Simulation summary

At the r2SCAN+rVV10 level, tetrakis(tert-butoxo)hafnium adsorbed on a full inhibitor layer of ethanol (bound by EtOH + OH* → C2H5O* + H2O; 5.9 per nm²), less one molecule per cell, on amorphous HfO₂ surface bearing 6.7 OH groups per nm² (1.19 nm² periodic slab model) (remark: crowded by its periodic images; one patch of a glass that a learned potential made) shows a shortest distance from the molecule's H to the surface's Hf of 3.40 Å and a height of the precursor's Hf above the undisturbed layer's top heavy atom of 1.3 Å.